Computed values

* tetragonal intermetallic Rh2PdZn3 in P4/mmm, +1% (100) biaxial strain: r2SCAN volume 14 Å³/atom
* In2Ga2S3Se in P3m1, at 1.5 GPa: r2SCAN+D3(BJ) volume 24 Å³/atom
* hexagonal intermetallic MgNi2Al in P63/mmc: HSEsol volume 13 Å³/atom
* cubic intermetallic TiNiIrAl in F-43m, under an applied pressure of 8 GPa: r2SCAN volume 13 Å³/atom
* Co4CuAgAl2 in Cmmm, +4.5% biaxial strain in the (001) plane: optB88-vdW volume 13 Å³/atom
* monoclinic Cs2K3NaH4F2 in C2, +0.5% (001) biaxial strain: PBEsol volume 23 Å³/atom
* monoclinic ZnCdSn2P2As2 in C2, +3% axial strain in the [001] direction: PET-MAD-S 1.6 (machine-learned potential) volume 26 Å³/atom
* wurtzite MgSe in P63mc, +1% (0001) biaxial strain: r2SCAN volume 27 Å³/atom
* trigonal Hf2Pt2Se7Te in P3m1, under an applied pressure of 2 GPa: rVV10 volume 24 Å³/atom
* monoclinic lithium magnesium tin sulfide Li2MgSnS4 in P2/m: r2SCAN volume 18 Å³/atom
* orthorhombic intermetallic Mn2FePd in Pmm2, under an applied pressure of 4 GPa: r2SCAN (remark: doubtful: the cells may be in different spin or electronic states, so their differences needn't come from the stated change) volume 14 Å³/atom
* hexagonal hafnium gallium nitride Hf2GaN in P63/mmc: HSE06 volume 15 Å³/atom